Al₂Ga₉Zn in #123
functional: DFT-r2SCAN
field gradient Vzz (Zn): -3.09 ×10²¹ V/m²
field gradient's asymmetry (Zn): 0.00
quadrupole coupling size (Zn): 9.10 MHz
highest NQR line (Zn): 2.73 MHz
field gradient Vzz (Al): -1.20 ×10²¹ V/m²
field gradient's asymmetry (Al): 0.00

3R-silver cobalt oxide
functional: r2SCAN+U
field gradient Vzz (O): 2.39 ×10²¹ V/m²
field gradient's asymmetry (O): 0.00
quadrupole coupling size (O): 1.48 MHz
highest NQR line (O): 0.444 MHz

AlFr₂NaSb₂ in #72
functional: r2SCAN+rVV10
field gradient Vzz (Al): 0.10 ×10²¹ V/m²
field gradient's asymmetry (Al): 0.31
quadrupole coupling size (Al): 0.356 MHz
highest NQR line (Al): 0.105 MHz
field gradient Vzz (Sb): -13.6 ×10²¹ V/m²
field gradient's asymmetry (Sb): 0.35

C₉H₆O₃OsTe in #14
functional: r2SCAN+rVV10
field gradient Vzz (Te): 46.0 ×10²¹ V/m²
field gradient's asymmetry (Te): 0.74

AsNSr₃ in #62
functional: r2SCAN+rVV10
field gradient Vzz (As): 3.18 ×10²¹ V/m²
field gradient's asymmetry (As): 0.89
quadrupole coupling size (As): 23.9 MHz
highest NQR line (As): 13.4 MHz
field gradient Vzz (N): 0.45 ×10²¹ V/m²
field gradient's asymmetry (N): 0.78

Na3FeH7 in P42/mnm
functional: DFT-r2SCAN
field gradient Vzz (Fe): -6.97 ×10²¹ V/m²
field gradient's asymmetry (Fe): 0.23

technetium tetraiodide in #13
functional: r2SCAN+rVV10
field gradient Vzz (Tc): 2.18 ×10²¹ V/m²
field gradient's asymmetry (Tc): 0.15
quadrupole coupling size (Tc): 6.79 MHz
highest NQR line (Tc): 1.13 MHz

antiperovskite Sr3SnO in Pm-3m
functional: r2SCAN+rVV10
field gradient Vzz (Sr): -6.78 ×10²¹ V/m²
field gradient's asymmetry (Sr): 0.00
quadrupole coupling size (Sr): 50.0 MHz
highest NQR line (Sr): 8.33 MHz
field gradient Vzz (Sn): 0.00 ×10²¹ V/m²
field gradient Vzz (O): 0.00 ×10²¹ V/m²